DFT results

## KBiCu₂F₈ (space group I422, No. 97)
DFT (r2SCAN) results
sizes of spin moments (with spin-orbit coupling, Cu): 0.75 μB

## ordered LaZn₂Ga₁.₅Al₀.₅ (space group P-4m2, No. 115)
DFT (r2SCAN) results
remark: metallic, and in good metals electrons carry most of the heat
bulk over shear modulus: 1.57
longitudinal sound speed: 4.73 km/s
transverse sound speed: 2.78 km/s
mean sound speed: 3.08 km/s
Debye temperature: 341 K
minimum lattice thermal conductivity: 0.79 W/(m K)

## La₆Bi₃SbSe₂ (space group C2/m, No. 12)
r2SCAN+rVV10 results
bulk modulus: 60 GPa

## ScRuAl3 (space group Pm-3m)
DFT (r2SCAN) results
quadrupole coupling size (Ru): 15.6 MHz
highest NQR line (Ru): 4.67 MHz

## CaLa₂Co (space group R-3m, No. 166)
DFT (r2SCAN) results
bulk modulus: 23 GPa

## RaThSb₂ (space group R-3m, No. 166)
r2SCAN+rVV10 shifted to the HSE06 gap results
refractive index at long wavelengths: 3.70
electronic permittivity: 13.7
refractive index at 589 nm: 3.35
birefringence at long wavelengths: 0.203
birefringence at 589 nm: 0.315
onset of direct absorption at 1 per μm: 0.86 eV

## La2NiPtN (space group P4/mmm)
DFT (r2SCAN) results
nearest neighbours (Ni–N): 1.83 Å
nearest neighbours (La–N): 2.59 Å
nearest neighbours (La–Pt): 3.17 Å

## Sn₄As₂P (space group I-42m, No. 121)
r2SCAN+rVV10 results
permittivity at 633 nm (ε1): 4.3
permittivity at 633 nm (ε2): 19